Calculated properties

* ScMo$_{2}$AlIn$_{3}$ (space group No. 42): r2SCAN meta-GGA mean distance from In to its 9 nearest neighbours 2.895 Å
* DyTi$_{2}$In$_{3}$Ga (space group No. 42): DFT (PBEsol) mean distance from In to its 9 nearest neighbours 2.947 Å